Calculated properties

monoclinic LiScI4 (P2/m)
functional: rVV10
bulk modulus K: 18 GPa

monoclinic Ge2Bi2Te3Se3 (Cm)
functional: LDA
bulk modulus K: 27 GPa

tetragonal CuAlBr4 (I-4)
functional: PBEsol
bulk modulus K: 9 GPa

trigonal InSbTeO6 (P312)
functional: MACE-MPA-0 (machine-learned potential)
bulk modulus K: 69 GPa

tetragonal Ba2TiS2Te2 (I4/mmm)
functional: PET-OMat-S (machine-learned potential)
bulk modulus K: 41 GPa

rhombohedral SnGeMoSiO6 (R3)
functional: rVV10
bulk modulus K: 49 GPa

orthorhombic BaSrCa2O4 (Cmmm)
functional: PBEsol
bulk modulus K: 96 GPa

tetragonal Rb4Li4TeSe3 (I4mm)
functional: PET-OMat-S (machine-learned potential)
bulk modulus K: 19 GPa

monoclinic Ba2CaGeTe4 (P2/m)
functional: PBEsol
bulk modulus K: 38 GPa

orthorhombic FrK3Br4 (Cmmm)
functional: PET-MAD-S 1.6 (machine-learned potential)
bulk modulus K: 12 GPa

CsKRb2Li4Te4 (I4mm)
functional: PET-OMAD-S (machine-learned potential)
bulk modulus K: 18 GPa

hexagonal Sc3Ga4Si2 (P-62m)
functional: PBEsol
bulk modulus K: 94 GPa

rock-salt SrSe (Fm-3m)
functional: LDA
bulk modulus K: 50 GPa
expt.: bulk modulus 43 GPa (rock-salt)

cubic NiSiGe (F-43m)
functional: optB88-vdW
bulk modulus K: 115 GPa

Nb3Co4Zn (R-3m)
functional: PBEsol
bulk modulus K: 204 GPa

tetragonal CaLa2YRu (P4/mmm)
functional: PBEsol
bulk modulus K: 45 GPa